Simulation summary

PdAu2 in R-3m, (11-20) surface, 8.5 Å film | PET-OMAD-S (machine-learned potential) | surface formation energy 1.44 J m⁻²
low-temperature orthorhombic NaCN in Pmmn, (001) surface, 14.6 Å film | DFT-PBEsol | surface formation energy 0.48 J m⁻²
WNiSi in Pnma, (001) surface, 10.4 Å film | r²SCAN+rVV10 (remark: doubtful: it includes the strain energy of another functional's geometry) | surface formation energy 3.10 J m⁻²
Ir2MnTe6 in C2/m, (010) surface, 5.9 Å film | DFT-r2SCAN | surface formation energy 0.80 J m⁻²